First-principles data

Task: estimate the r2SCAN-D4/SMD//B3LYP-D4 result for H₃PO₄-mediated Si–O bond scission in the SiO₂ model cluster Si(OH)₃-OSi(OH)₃ in water (6 further explicit waters, etchant at 1 mol/L, an alternative to the lowest path found, associative path) (remark: this method missed its lab check).
Answer: largest free energy barrier at 25 °C measured from the reactants or any preceding minimum 73.1 kJ/mol

Task: estimate the ωB97M-V/C-PCM//B3LYP-D4 result for the aqueous cleavage of the Si-O bond of Si(C(CH3)3)(OH)2-OSiH3 (a cluster model of a low-k film or a silane's monolayer) by acid hydrolysis with H3O⁺ (3 further explicit waters, etchant at 1 mol/L, associative path) (remark: this method missed its lab check; probably too high, as the hydronium must stay beside the bond).
Answer: largest free energy barrier at 25 °C measured from the reactants or any preceding minimum 108.1 kJ/mol and log10 of the reaction rate per bond in 1/s from the Eyring equation at 25 °C with 1 M etchant -6.1

Q: What does ωB97M-V/C-PCM//B3LYP-D4 give for Si(SiH₃)₃-Br + OH⁻ (Si-Br cleavage in water, cluster model of halogen-etched Si) (1 further explicit water, etchant at 1 mol/L, direct path with no adduct) (remark: this method missed its lab check; rough, as its top isn't a saddle; with so few waters the barrier may be far off)?
A: The largest free energy barrier at 25 °C measured from the reactants or any preceding minimum is 30.6 kJ/mol and the log10 of the reaction rate per bond in 1/s from the Eyring equation at 25 °C with 1 M etchant is 7.4.

Q: What does LC-ωPBE-D3(BJ)/SMD//B3LYP-D4 give for the aqueous-phase hydrolysis of the Sc-N linkage by H₃O⁺ in the Sc(OH)F(H₂O)-NHSc(OH)₂(H₂O) cluster representing ScN (3 further explicit waters, etchant at 1 mol/L, hydrolysis) (remark: this method missed its lab check; the metal has fewer neighbors than in many solids, so may react far more easily than its film; the metal may hold too few waters; ωB97M-V's barriers on metals are below measured ones; forms with a further bridge, which can be much lower, were left out)?
A: The largest free energy barrier at 25 °C measured from the reactants or any preceding minimum is 55.1 kJ/mol and the log10 of the reaction rate per bond in 1/s from the Eyring equation at 25 °C with 1 M etchant is 3.1.

Q: What does PBE0-D3(BJ)/SMD//B3LYP-D4 give for the reaction SiF₃-OGa(OH)₂(H₂O) + OH⁻ (aqueous Si–O cleavage, Ga silicate cluster model) (3 further explicit waters, etchant at 1 mol/L, an alternative to the lowest path found, associative path) (remark: this method missed its lab check; the metal has fewer neighbors than in many solids, so may react far more easily than its film; the metal may hold too few waters; forms with a further bridge, which can be much lower, were left out)?
A: The largest free energy barrier at 25 °C measured from the reactants or any preceding minimum is 38.0 kJ/mol.

Task: estimate the PBE0-D3(BJ)/SMD//B3LYP-D4 result for F⁻ attack on a SiF₃-OSi(OH)₃ cluster representing SiO₂ with Si–O bond rupture in aqueous medium (4 further explicit waters, etchant at 1 mol/L, associative path) (remark: this method missed its lab check).
Answer: largest free energy barrier at 25 °C measured from the reactants or any preceding minimum 44.4 kJ/mol and log10 of the reaction rate per bond in 1/s from the Eyring equation at 25 °C with 1 M etchant 5.0

Task: estimate the ωB97M-V/SMD//B3LYP-D4 result for borosilicate glass Si-O scission by H₂F₃⁻ (aqueous, cluster model Si(OH)₃-OB(OH)₂) (3 further explicit waters, etchant at 1 mol/L, associative path) (remark: this method missed its lab check).
Answer: largest free energy barrier at 25 °C measured from the reactants or any preceding minimum 34.3 kJ/mol, log10 of the reaction rate per bond in 1/s from the Eyring equation at 25 °C with 1 M etchant 6.8 and decimal logarithm of the second-order Eyring rate coefficient per bond in dm³ mol⁻¹ s⁻¹ at 25 °C and infinite dilution 6.8

Q: What does LC-ωPBE-D3(BJ)/SMD//B3LYP-D4 give for HBr-mediated Cd–Te bond scission in the CdTe model cluster Cd(OH)(H₂O)₂-TeH in water (3 further explicit waters, etchant at 1 mol/L, its parts already together, a path on which the metal first binds the new group) (remark: this method missed its lab check; the metal has fewer neighbors than in many solids, so may react far more easily than its film; the metal may hold too few waters; ωB97M-V's barriers on metals are below measured ones)?
A: The largest free energy barrier at 25 °C measured from the reactants or any preceding minimum is 50.2 kJ/mol and the log10(k_Eyring/s⁻¹) per bond at 25 °C with 1 mol/L pre-associated etchant is 4.0.